Calculated properties

ordered Mg0.5Cd0.5S (R-3m, No. 166), (11-20) slab, 15.2 Å film by DFT (r2SCAN) -> E_surf 0.86 J/m²
dhcp copper, (0001) slab, 4.1 Å film by CHGNet 0.3.0 (machine-learned potential) -> E_surf 0.90 J/m²; vs expt.: Cu (Fm-3m): mean surface energy 1.65 J/m²
Pd6GeSi2 (P-62m), (10-10) surface, 5.7 Å film by DFT (r2SCAN) -> E_surf 1.55 J/m²
HfNbAlC (P-3m1), (10-10) surface, 5.5 Å film by PET-OMAD-S (machine-learned potential) -> E_surf 2.44 J/m²
bcc tantalum, (110) slab, 18.8 Å film by DFT (PBE) -> E_surf 2.36 J/m²; vs expt.: Ta (bcc, Im-3m): mean surface energy 2.9 J/m² (best value, extrapolated to 0 K)
HfGeO4 (hafnium germanate) (Cmmm, No. 65), (100) slab, 13.2 Å film by DFT (PBE) -> E_surf 0.77 J/m²
WMo2Si6 (C222, No. 21), (001) slab, 6.6 Å film by PET-OMAD-S (machine-learned potential) -> E_surf 1.96 J/m²
NbMo (Cmmm, No. 65), (010) slab, 9.1 Å film by DFT (PBE) -> E_surf 2.47 J/m²
TiSiO4 (titanium orthosilicate) (P2/c, No. 13), (001) slab, 8.9 Å film by DFT (PBEsol) -> E_surf 1.32 J/m²
ordered Mg0.5Zn0.5Se (P3m1, No. 156), (11-20) slab, 6.2 Å film by PET-OMat-S (machine-learned potential) -> E_surf 0.34 J/m²
neighborite (sodium magnesium fluoride), (001) slab, 5.3 Å film by PBEsol+D3(BJ) (remark: doubtful: it includes the strain energy of another functional's geometry) -> E_surf 0.86 J/m²
ordered SrHf0.5Ti0.5O3 (I4/m, No. 87), (100) slab, 8.4 Å film by SevenNet-0 (machine-learned potential) -> E_surf 1.04 J/m²
PdTeSe (P3m1, No. 156), (11-20) slab, 9.8 Å film by PET-OMAD-S (machine-learned potential) -> E_surf 0.76 J/m²
alpha-PbF2 (Pnma), (001) surface, 15.7 Å film by DFT (PBE) -> E_surf 0.16 J/m²
α-cristobalite silica (P43212, No. 96), (001) slab, 5.3 Å film by DFT (PBE) (remark: doubtful: it includes the strain energy of another functional's geometry) -> E_surf 1.92 J/m²; vs expt.: SiO2 (phase not stated): mean surface energy 0.287 J/m²
GeSi3C3Sn (R3m), (11-20) surface, 8.4 Å film by MACE-MPA-0 (machine-learned potential) -> E_surf 0.97 J/m²
GaAlN2 (Cm), (010) surface, 6.3 Å film by PBE+D3 (remark: doubtful: it includes the strain energy of another functional's geometry) -> E_surf 2.33 J/m²
CdZn2Te3 (I-4m2, No. 119), (100) slab, 6.6 Å film by MACE-MPA-0 (machine-learned potential) -> E_surf 0.19 J/m²
RuVO4 (Cmmm, No. 65), (010) slab, 13.1 Å film by PET-MAD-S 1.6 (machine-learned potential) -> E_surf 0.67 J/m²
L12 AuCu3 (Pm-3m, No. 221), (111) slab, 10.7 Å film by DFT (r2SCAN) -> E_surf 1.33 J/m²
Cs (cesium) (P63/mmc, No. 194), (0001) slab, 17.6 Å film by CHGNet 0.3.0 (machine-learned potential) -> E_surf 0.01 J/m²
CuPt-ordered GaP0.5As0.5, (11-20) slab, 8.0 Å film by PET-MAD-S 1.6 (machine-learned potential) -> E_surf 0.74 J/m²
ordered Ga0.5Al0.5Sb (R3m, No. 160), (11-20) slab, 6.6 Å film by DFT (PBE) -> E_surf 0.52 J/m²
GeSiO4 (I41md), (110) surface, 4.3 Å film by DFT (LDA) (remark: doubtful: it includes the strain energy of another functional's geometry) -> E_surf 1.40 J/m²
L12 Ni3Fe (Pm-3m, No. 221), (111) slab, 6.1 Å film by PET-OMat-S (machine-learned potential) -> E_surf 2.11 J/m²
Sc4AlN5 (C2/m), (100) surface, 18.2 Å film by DFT (PBE) -> E_surf 3.32 J/m²
Li3Ag2 (P4/mmm), (110) surface, 4.5 Å film by DFT (PBEsol) -> E_surf 0.66 J/m²
GaBP2 (P3m1, No. 156), (11-20) slab, 5.3 Å film by DFT (PBE) -> E_surf 0.61 J/m²
Ni2GeSi (P21), (100) surface, 13.7 Å film by DFT (r2SCAN) (remark: doubtful: it includes the strain energy of another functional's geometry) -> E_surf 0.58 J/m²
Na2ZnGeO4 (C2221), (010) surface, 7.7 Å film by SevenNet-0 (machine-learned potential) -> E_surf 1.04 J/m²
beta-silicon nitride, (0001) slab, 4.4 Å film by PW91 (remark: doubtful: it includes the strain energy of another functional's geometry) -> E_surf 2.83 J/m²; vs expt.: Si3N4 (phase not stated): mean surface energy 1.8 J/m² (clean powder surface)
ordered Hf0.5Ti0.5C (P4/mmm, No. 123), (110) slab, 8.9 Å film by LDA (VWN) (remark: doubtful: it includes the strain energy of another functional's geometry) -> E_surf 2.02 J/m²